| Formula | Space group | System | Functional | Remark | Formation energy E_f [eV] |
|---|---|---|---|---|---|
| NbMoAl10 | R-3 | neutral Mo-on-Al antisite (next to 9 Al and 3 Nb), 48-atom cell, from the pure elements | PBE | - | 0.27 |
| Sn6Ge5Si | No. 1 | neutral H_{i} defect, vs. pure elements, 24 atoms/cell | r2SCAN+rVV10 | doubtful: it includes the strain energy of another functional's geometry | 1.22 |
| ordered AlP0.6As0.4 | No. 119 | neutral V_{As} defect, vs. pure elements, 50 atoms/cell | PBEsol | - | 3.62 |
| InAl3N4 | P3m1 | neutral In vacancy, 32-atom cell, from the pure elements | PBE+D3 | doubtful: it includes the strain energy of another functional's geometry | 5.00 |
| Ba2TiNbO6 | P4/mmm | neutral Ba interstitial, 30-atom cell, from the pure elements | revPBE | doubtful: it includes the strain energy of another functional's geometry | 13.01 |
| Mo2S3Se | P3m1 | neutral S-on-Mo antisite (next to 6 S), 24-atom cell, from the pure elements | PBEsol | doubtful: it includes the strain energy of another functional's geometry | 6.29 |
| Zr2TaC2N | No. 139 | neutral V_{N} defect, vs. pure elements, 30 atoms/cell | PET-OMat-S (machine-learned potential) | - | 2.14 |
| KNaLi2Se2 | P4mm | neutral Se vacancy (site 2 of 2), 24-atom cell, from the pure elements | r2SCAN | doubtful: it includes the strain energy of another functional's geometry | 4.83 |
| BiIr2NbS8 | - | neutral S vacancy (site 5 of 8) in a sheet, 36-atom cell, from the pure elements | PET-OMat-S (machine-learned potential) | - | 0.13 |
| Ti2WMoAl12 | I4/mmm | neutral Al-on-Ti antisite, 32-atom cell, from the pure elements | MACE-MPA-0 (machine-learned potential) | - | 2.67 |
| IrPtPd2Si4 | No. 6 | neutral O_{i} defect, vs. pure elements, 32 atoms/cell | r2SCAN+rVV10 | doubtful: it includes the strain energy of another functional's geometry | -1.28 |
| MoSSe | No. 187 | neutral S_{Mo} defect (next to 6 Se), vs. pure elements, 24 atoms/cell | rVV10 | - | 4.71 |